Calculated properties

[r²SCAN] Na6LiAl3Ge2O12 (P1): formation energy = -2.4 eV atom⁻¹
[r²SCAN] LaSmGaAlO6 (Pc) (remark: 4f moments left out): magnetic moment = 0.0 μB per atom
[r²SCAN+U] Cu6HfO8 (Fm-3m): G-modulus = 45 GPa, elastic modulus = 123 GPa
[HSE] Na2Si4O9 (P63/m): calculated smallest direct band-gap energy E_g,dir = 6.53 eV
[HSE] TlAuS2 (P4bm): volume per atom = 26 Å3/atom
[r²SCAN+rVV10] Ta2CSeS (P321): volume per atom = 17 Å3/atom
[learned potential, on a structure that it relaxed and DFT didn't] HfNbC2(110) surface (P4/nmm): CO adsorption energy from a machine learning potential (structure relaxed with that potential, not DFT) = -0.66 eV
[r²SCAN+U] V4Si3O16 (I-43d): calculated density = 2.08 g cm⁻³, energy relative to competing phases = 49 meV atom⁻¹